Simulation summary

Within r2SCAN + spin-orbit coupling, p-type transport in Sr3CaSn4O12 (No. 6) is found to have a Seebeck coefficient at 300 K (doping 1e+18 per cm³) of 676 μV/K, a Seebeck coefficient at 300 K (doping 1e+19 per cm³) of 479 μV/K, a Seebeck coefficient at 300 K (doping 1e+20 per cm³) of 286 μV/K and a Seebeck coefficient at 300 K (doping 1e+21 per cm³) of 123 μV/K. Electrons in Ca2MgMoO6 (P21/c) was studied in HSE06 + spin-orbit coupling, where its highest power factor over relaxation time (300 K) equals 15 ×10¹⁰ W/(m K² s), its highest power factor over relaxation time (600 K) equals 29 ×10¹⁰ W/(m K² s) and its highest power factor over relaxation time (900 K) equals 33 ×10¹⁰ W/(m K² s). Ba4FeTi2O10 (No. 64) (temperature: 300 K) was studied in r2SCAN+U, where its cubic forces at classical thermal displacements percent of harmonic equals 15, its four phonon percent of heat carrying phonons scattering equals 14 and its tunnelling percent of conductivity equals 24. Within r2SCAN + spin-orbit coupling, electrons in Sr4PdTi3O12 (P-1) (remark: The undoped crystal's own electrons and holes change the coefficient by 10 μV/K or more up to 10¹⁸ per cm³ at 900 K, and the second set's often at heavier doping and lower temperature too. Those values hang on the gap, and on giving electrons and holes the same relaxation time. r2SCAN usually makes a gap too narrow. HSE06 gives these bands a gap of 2.25 eV) is found to have a Seebeck coefficient at 300 K (doping 1e+18 per cm³) of -474 μV/K, a Seebeck coefficient at 300 K (doping 1e+19 per cm³) of -276 μV/K, a Seebeck coefficient at 300 K (doping 1e+20 per cm³) of -88 μV/K and a Seebeck coefficient at 300 K (doping 1e+21 per cm³) of -38 μV/K.